Calculated properties

[r²SCAN] monoclinic Cd2HgSe2Te in #8, Cl_Se center (next to 2 Cd and 2 Hg), 1 of 12 replaced: unit-cell edge length a = 14.68 Å, unit cell dimension b = 4.517 Å, lattice parameter c = 6.302 Å, doped-site bond distance d_avg, averaged over the 4 nearest neighbours = 2.986 Å, ΔV/V (per-atom volumes) = 1.604 %